Calculated properties

[GFN1-xTB (tight binding)] tetragonal Ga4As2BiP in I-4, biaxial ε_∥ = -0.8%, (110) plane: mean atomic volume = 26.4 Å^3/atom
[DD-r²SCANH] Zr2Sn2PtS10 in P-3m1: calculated E_g^dir = 2.166 eV